According to DFT-r2SCAN, CsZnCuSe2 in Cmme has an E_f of -0.86 eV atom⁻¹.

According to mBEEF, Rb3Li2I5 in Immm has an E_f of -1.64 eV atom⁻¹.

At the WC level, ZnAl4Sb4S in R3m shows an E_f of -0.26 eV atom⁻¹.

At the PET-OMat-S (machine-learned potential) level, Rb2Na2STe in P4mm shows an E_f of -1.02 eV atom⁻¹.

According to PET-OMAD-S (machine-learned potential), Al2Cu in I41/amd has an E_f of -0.10 eV atom⁻¹. In the lab, Al2Cu (I4/mcm) shows a formation enthalpy of -9.75 kcal/mol (298 K).

At the vdW-DF-cx level, NiAu2Si in I-4m2 (remark: doubtful: it includes the strain energy of another functional's geometry) shows an E_f of 0.05 eV atom⁻¹.

At the WC level, InNbO4 (indium niobate) in Pnc2 (remark: doubtful: it includes the strain energy of another functional's geometry) shows an E_f of -2.30 eV atom⁻¹.

According to DFT-PBEsol, MgSc2Au in Fm-3m has an E_f of -0.42 eV atom⁻¹.